DFT results

| Compound | Symmetry | Case | Functional | Calculated bandgap energy [eV] |
|---|---|---|---|---|
| BaMnNiAs2 (barium manganese nickel arsenide) | #119 | spins parallel | HSE | 0.00 |
| Hf3TiS8 | - | sheet | HISS | 1.99 |